Simulation summary

rev-vdW-DF2 gives PbAc$_2$I$_2$ (R$\bar{3}$m, No. 166) a volume per atom of 43.9 Å^3/atom.

r²SCAN+rVV10 predicts that a Pt$_3$ThS$_4$(111) slab (Pm$\bar{3}$n, No. 223) has an E$_{surf}$ of 1.09 J/m2.

r²SCAN gives DyLuS$_3$ (Pnma, No. 62) a volume per atom of 20.8 Å^3/atom.

r²SCAN predicts that RbAu$_4$Sn$_5$ (P6$_3$/mmc, No. 194) has a formation energy of -0.17 eV per atom.

DD-RSH-CAM with spin-orbit coupling gives Li2ZnCl4 (I-42m) an offset of the lowest direct gap above the band gap calculated with DD-RSH-CAM of 0.00 eV.

BEEF-vdW gives H in an interstitial position in TiCoGa$_4$Al (P4/mmm, No. 123) a H–host binding energy for a single guest atom of -0.98 eV, a V(host + one H atom) − V(host) of 3.3 Å³ and a change in total magnetic moment of the cell on adding one H atom of 0.00 μB.

r²SCAN+rVV10 gives Ruddlesden-Popper Ba$_2$ZrO$_4$ a total magnetic moment per atom of 0.00 Bohr magnetons per atom.

HSE gives TlSc$_2$PS$_2$ (P$\bar{3}$m1, No. 164) a calculated E$_g$ (direct) of 1.96 eV.